## HoTe2O5Cl (P-1, #2)
r²SCAN+rVV10 shifted to the HSE06 gap results
refractive index n for 589 nm light polarised almost normal to the a–b plane: 2.06
refractive index for 589 nm light polarised at an angle of 45° to the a-axis: 2.21
n (λ = 589 nm, E at 43° to b): 2.22

## RaHAt (P4/nmm, #129)
r²SCAN+rVV10 shifted to the HSE06 gap results
refractive index for 589 nm light polarised normal to the c axis: 2.20
refractive index along the c axis at 589 nm: 2.22

## Hg2MgS3 (Cmc21, #36)
r²SCAN+rVV10 shifted to the HSE06 gap results
index of refraction along a at a wavelength of 589 nm: 2.69
n_b(589 nm): 2.71
refractive index along the c axis at 589 nm: 2.76

## CuCoS2 (R-3m)
r²SCAN shifted to the HSE06 gap results
refractive index for 589 nm light polarised normal to the c axis: 3.66
refractive index along the c axis at 589 nm: 3.67

## ScCeTl2Te4 (P2/m, #10)
r²SCAN+rVV10 shifted to the HSE06 gap results
n_b(589 nm): 3.81
refractive index at 589 nm at 45° to the c axis: 3.93
refractive index for 589 nm light polarised at an angle of 28° to the a-axis: 3.97

## C8H9NO9Zn (P-1, #2)
r²SCAN+rVV10 shifted to the HSE06 gap results
refractive index for 589 nm light polarised at an angle of 27° to the a-axis: 1.59
n (λ = 589 nm, E at 33° to b): 1.85
refractive index at 589 nm at 35° to the c axis: 2.00

## TaBaFrS4 (P21/m, #11)
r²SCAN+rVV10 shifted to the HSE06 gap results
refractive index at 589 nm at 32° to the c axis: 2.20
n_b(589 nm): 2.24
refractive index for 589 nm light polarised at an angle of 12° to the a-axis: 2.28

## C10H14ClN3O2 (Cc)
r²SCAN+rVV10 shifted to the HSE06 gap results
refractive index at 589 nm at 37° to the c axis: 1.56
n_b(589 nm): 1.88
refractive index for 589 nm light polarised at an angle of 19° to the a-axis: 2.15

## UTl2Br2Cl4 (C2/m, #12)
r²SCAN+U shifted to the HSE06 gap results
refractive index for 589 nm light polarised at an angle of 48° to the a-axis: 1.90
n_b(589 nm): 1.91
refractive index at 589 nm at 13° to the c axis: 1.93

## Sn2PbGeBr8 (P2/m, #10)
r²SCAN+rVV10 shifted to the HSE06 gap results
n_b(589 nm): 2.52
refractive index at 589 nm at 6° to the c axis: 2.68
principal refractive index at 589 nm (axis close to the bc-plane normal): 2.70

## Pu2RbBr7 (Cmmm, #65)
r²SCAN+rVV10 shifted to the HSE06 gap results
index of refraction along a at a wavelength of 589 nm: 1.84
n_b(589 nm): 1.87
refractive index along the c axis at 589 nm: 1.80

## EuNaAsS4 (Ama2, #40)
r²SCAN shifted to the HSE06 gap results
index of refraction along a at a wavelength of 589 nm: 1.62
n_b(589 nm): 1.59
refractive index along the c axis at 589 nm: 1.78

## C14H11O4Rb (C2/c, #15)
r²SCAN+rVV10 shifted to the HSE06 gap results
n_b(589 nm): 1.58
refractive index at 589 nm at 38° to the c axis: 1.85
refractive index for 589 nm light polarised at an angle of 43° to the a-axis: 1.95

## C22H22N4 (P-1, #2)
r²SCAN+rVV10 shifted to the HSE06 gap results
n (λ = 589 nm, E at 21° to b): 1.63
refractive index for 589 nm light polarised at an angle of 20° to the a-axis: 1.86
refractive index at 589 nm at 40° to the c axis: 2.03

## LiGaI3 (P21/m)
r²SCAN+rVV10 shifted to the HSE06 gap results
n_b(589 nm): 2.25
refractive index n for 589 nm light polarised almost normal to the a–b plane: 2.26
refractive index for 589 nm light polarised at an angle of 8° to the a-axis: 2.28

## OsAg3Cl2F6 (C2/m, #12)
r²SCAN shifted to the HSE06 gap results
refractive index along the c axis at 589 nm: 2.02
n_b(589 nm): 2.41
refractive index n at 589 nm for polarisation normal to (100): 2.77